Calculated properties

At the DFT (r2SCAN) level, crystalline InGaZnO4 (R3m) containing 4.9×10²⁰ cm⁻³ of substitutional Sn on 4% of the Ga positions (crystal with Ga and Zn in separate layers, periodic array of neutral dopants, at the undoped r2SCAN lattice) (remark: not checked against measurements) shows a mean normal strain (εxx + εyy + εzz)/3 on freeing the cell of 0.201 %, a relative c-axis expansion expected on cell optimization of 0.138 %, a fractional change in lattice spacing normal to c if the supercell were relaxed of 0.232 %, a dopant-induced linear strain normalized to dopant density of 4.10 Å³ and a computed strain-induced band-gap shift (dopant lattice strain only) of -0.022 eV. According to DFT (r2SCAN), Mo-substituted β-Ga2O3 (C2/m, Mo on Ga sites, Mo/(Mo+Ga) = 4.17 at.%, 1.6×10²¹ cm⁻³) (periodic array of neutral dopants, site beside 6 O, at the undoped r2SCAN lattice) (remark: not checked against measurements) has a mean normal strain (εxx + εyy + εzz)/3 on freeing the cell of 0.383 %, a lattice strain along a if the cell were freed of 0.425 %, a lattice strain along b if the cell were freed of 0.499 %, a lattice strain normal to a and b if the cell were freed of 0.224 %, a dopant-induced linear strain normalized to dopant density of 2.42 Å³ and a computed strain-induced band-gap shift (dopant lattice strain only) of -0.089 eV. According to DFT (r2SCAN), Si (Fd-3m) with B on 1.85% of the Si sites (9.2×10²⁰ cm⁻³) (periodic array of neutral dopants, at the undoped r2SCAN lattice) has a mean normal strain (εxx + εyy + εzz)/3 on freeing the cell of -0.530 % and a dopant-induced linear strain normalized to dopant density of -5.78 Å³. According to DFT (r2SCAN), tetragonal SnO2 (P42/mnm) with 4.17% of the Sn atoms replaced by Zr (1.1×10²¹ cm⁻³) (periodic array of neutral dopants, at the undoped r2SCAN lattice) (remark: not checked against measurements) has a mean normal strain (εxx + εyy + εzz)/3 on freeing the cell of 0.099 %, a relative c-axis expansion expected on cell optimization of 0.088 %, a fractional change in lattice spacing normal to c if the supercell were relaxed of 0.105 %, a dopant-induced linear strain normalized to dopant density of 0.87 Å³ and a computed strain-induced band-gap shift (dopant lattice strain only) of -0.034 eV. According to DFT (r2SCAN), crystalline InGaZnO4 (R3m) containing 4.9×10²⁰ cm⁻³ of substitutional Sn on 4% of the In positions (crystal with Ga and Zn in separate layers, periodic array of neutral dopants, at the undoped r2SCAN lattice) (remark: not checked against measurements) has a mean normal strain (εxx + εyy + εzz)/3 on freeing the cell of 0.056 %, a relative c-axis expansion expected on cell optimization of 0.123 %, a fractional change in lattice spacing normal to c if the supercell were relaxed of 0.022 %, a dopant-induced linear strain normalized to dopant density of 1.14 Å³ and a computed strain-induced band-gap shift (dopant lattice strain only) of -0.008 eV. According to DFT (r2SCAN), InAs (F-43m) with Mg replacing 3.7% of the In atoms (6.6×10²⁰ cm⁻³) (periodic array of neutral dopants, at the undoped r2SCAN+rVV10 lattice) (remark: not checked against measurements) has a mean normal strain (εxx + εyy + εzz)/3 on freeing the cell of -0.105 %, a dopant-induced linear strain normalized to dopant density of -1.60 Å³ and a computed strain-induced band-gap shift (dopant lattice strain only) of 0.017 eV. At the DFT (r2SCAN) level, InAs (F-43m) with Si replacing 3.12% of the As atoms (5.6×10²⁰ cm⁻³) (periodic array of neutral dopants, at the undoped r2SCAN+rVV10 lattice) (remark: not checked against measurements) shows a mean normal strain (εxx + εyy + εzz)/3 on freeing the cell of -0.030 %, a dopant-induced linear strain normalized to dopant density of -0.55 Å³ and a computed strain-induced band-gap shift (dopant lattice strain only) of 0.005 eV. At the DFT (r2SCAN) level, 7.6×10²⁰ cm⁻³ In-doped SiC (polytype 3C, F-43m, Si-site dopant fraction 1.56%) (periodic array of neutral dopants, at the undoped r2SCAN lattice) (remark: not checked against measurements) shows a mean normal strain (εxx + εyy + εzz)/3 on freeing the cell of 0.264 %, a dopant-induced linear strain normalized to dopant density of 3.49 Å³ and a computed strain-induced band-gap shift (dopant lattice strain only) of 0.005 eV. At the DFT (r2SCAN) level, InGaZnO4 (R3m) with Si on 11.1% of the In sites (1.4×10²¹ cm⁻³) (crystal with Ga and Zn in separate layers, periodic array of neutral dopants, at the undoped r2SCAN lattice) (remark: not checked against measurements) shows a mean normal strain (εxx + εyy + εzz)/3 on freeing the cell of -0.458 %, a relative c-axis expansion expected on cell optimization of -0.020 %, a fractional change in lattice spacing normal to c if the supercell were relaxed of -0.677 %, a dopant-induced linear strain normalized to dopant density of -3.36 Å³ and a computed strain-induced band-gap shift (dopant lattice strain only) of 0.042 eV. At the DFT (r2SCAN) level, indium-doped β-Ga2O3 (C2/m) at a doping level of 9.5×10²⁰ cm⁻³ (2.5% of the gallium sites) (periodic array of neutral dopants, site beside 6 O, at the undoped r2SCAN lattice) (remark: not checked against measurements) shows a mean normal strain (εxx + εyy + εzz)/3 on freeing the cell of 0.269 %, a lattice strain along a if the cell were freed of 0.304 %, a lattice strain along b if the cell were freed of 0.320 %, a lattice strain normal to a and b if the cell were freed of 0.184 %, a dopant-induced linear strain normalized to dopant density of 2.83 Å³ and a computed strain-induced band-gap shift (dopant lattice strain only) of -0.063 eV. At the DFT (r2SCAN) level, GaN:Ge (P63mc, [Ge] = 1.2×10²¹ cm⁻³, 2.78% of Ga sites) (periodic array of neutral dopants, at the undoped r2SCAN lattice) (remark: not checked against measurements) shows a mean normal strain (εxx + εyy + εzz)/3 on freeing the cell of 0.171 %, a relative c-axis expansion expected on cell optimization of 0.253 %, a fractional change in lattice spacing normal to c if the supercell were relaxed of 0.129 %, a dopant-induced linear strain normalized to dopant density of 1.40 Å³ and a computed strain-induced band-gap shift (dopant lattice strain only) of -0.038 eV. At the DFT (r2SCAN) level, gallium-doped P6₃mc ZnO with 2.08% substitution on the zinc sublattice (8.8×10²⁰ dopant atoms/cm³) (periodic array of neutral dopants, at the undoped r2SCAN lattice) (remark: not checked against measurements) shows a mean normal strain (εxx + εyy + εzz)/3 on freeing the cell of 0.079 %, a relative c-axis expansion expected on cell optimization of 0.166 %, a fractional change in lattice spacing normal to c if the supercell were relaxed of 0.035 %, a dopant-induced linear strain normalized to dopant density of 0.89 Å³ and a computed strain-induced band-gap shift (dopant lattice strain only) of -0.005 eV. According to DFT (r2SCAN), InP (F-43m) with O replacing 3.7% of the P atoms (7.3×10²⁰ cm⁻³) (periodic array of neutral dopants, at the undoped r2SCAN+rVV10 lattice) (remark: not checked against measurements) has a mean normal strain (εxx + εyy + εzz)/3 on freeing the cell of -0.424 %, a dopant-induced linear strain normalized to dopant density of -5.83 Å³ and a computed strain-induced band-gap shift (dopant lattice strain only) of 0.074 eV. According to r²SCAN+rVV10, 2H-MoS2 (space group P63/mmc) with P replacing 1% of the S atoms (3.7×10²⁰ cm⁻³) (bulk layered crystal, periodic array of neutral dopants, at the undoped r2SCAN+rVV10 lattice) (remark: not checked against measurements) has a mean normal strain (εxx + εyy + εzz)/3 on freeing the cell of -0.095 %, a relative c-axis expansion expected on cell optimization of -0.469 %, a fractional change in lattice spacing normal to c if the supercell were relaxed of 0.092 %, a dopant-induced linear strain normalized to dopant density of -2.57 Å³ and a computed strain-induced band-gap shift (dopant lattice strain only) of -0.027 eV. At the DFT (r2SCAN) level, GaAs (F-43m) with Be replacing 1.56% of the Ga atoms (3.4×10²⁰ cm⁻³) (periodic array of neutral dopants, at the undoped r2SCAN lattice) shows a mean normal strain (εxx + εyy + εzz)/3 on freeing the cell of -0.150 % and a dopant-induced linear strain normalized to dopant density of -4.38 Å³. At the DFT (r2SCAN) level, ZnO:In (P63mc, [In] = 2.6×10²¹ cm⁻³, 6.25% of Zn sites) (periodic array of neutral dopants, at the undoped r2SCAN lattice) (remark: not checked against measurements) shows a mean normal strain (εxx + εyy + εzz)/3 on freeing the cell of 0.880 %, a relative c-axis expansion expected on cell optimization of 0.964 %, a fractional change in lattice spacing normal to c if the supercell were relaxed of 0.838 %, a dopant-induced linear strain normalized to dopant density of 3.33 Å³ and a computed strain-induced band-gap shift (dopant lattice strain only) of -0.041 eV. At the DFT (r2SCAN) level, GaN:Si (P63mc, [Si] = 1.2×10²¹ cm⁻³, 2.78% of N sites) (periodic array of neutral dopants, at the undoped r2SCAN lattice) (remark: not checked against measurements) shows a mean normal strain (εxx + εyy + εzz)/3 on freeing the cell of 0.690 %, a relative c-axis expansion expected on cell optimization of 0.932 %, a fractional change in lattice spacing normal to c if the supercell were relaxed of 0.569 %, a dopant-induced linear strain normalized to dopant density of 5.66 Å³ and a computed strain-induced band-gap shift (dopant lattice strain only) of -0.151 eV. At the DFT (r2SCAN) level, Ge (Fd-3m) substitutionally doped with 1.4×10²¹ cm⁻³ N (3.12 at.%) (periodic array of neutral dopants, at the undoped r2SCAN lattice) shows a mean normal strain (εxx + εyy + εzz)/3 on freeing the cell of -0.957 % and a dopant-induced linear strain normalized to dopant density of -7.00 Å³. At the DFT (r2SCAN) level, GaAs (F-43m) with Ge on 6.25% of the As sites (1.4×10²¹ cm⁻³) (periodic array of neutral dopants, at the undoped r2SCAN lattice) shows a mean normal strain (εxx + εyy + εzz)/3 on freeing the cell of 0.041 % and a dopant-induced linear strain normalized to dopant density of 0.30 Å³. At the DFT (r2SCAN) level, N-doped 4H-SiC (P6₃mc, 1.56% of Si sites substituted, 7.6×10²⁰ cm⁻³) (periodic array of neutral dopants, site beside 4 C (quasi-cubic), at the undoped r2SCAN lattice, site symmetry m) (remark: not checked against measurements; another form is close in energy, and other methods may prefer it) shows a mean normal strain (εxx + εyy + εzz)/3 on freeing the cell of -0.137 %, a relative c-axis expansion expected on cell optimization of -0.252 %, a fractional change in lattice spacing normal to c if the supercell were relaxed of -0.079 %, a dopant-induced linear strain normalized to dopant density of -1.81 Å³ and a computed strain-induced band-gap shift (dopant lattice strain only) of 0.009 eV. At the r²SCAN+rVV10 level, Nb-substituted 2H-WSe2 (P63/mmc, 12.5% of the W sublattice, 2.0×10²¹ dopants/cm³) (bulk layered crystal, periodic array of neutral dopants, at the undoped r2SCAN+rVV10 lattice) (remark: not checked against measurements; rough, as the carriers share unlike valleys) shows a mean normal strain (εxx + εyy + εzz)/3 on freeing the cell of 0.138 %, a relative c-axis expansion expected on cell optimization of -0.952 %, a fractional change in lattice spacing normal to c if the supercell were relaxed of 0.683 %, a dopant-induced linear strain normalized to dopant density of 0.69 Å³ and a computed strain-induced band-gap shift (dopant lattice strain only) of -0.052 eV. According to DFT (r2SCAN), heavily N-doped diamond (Fd-3m, doping concentration 1.4 × 10²¹ cm⁻³, 0.781% of C lattice sites) (periodic array of neutral dopants, at the undoped r2SCAN lattice, site symmetry 3m) has a mean normal strain (εxx + εyy + εzz)/3 on freeing the cell of 0.074 % and a dopant-induced linear strain normalized to dopant density of 0.53 Å³.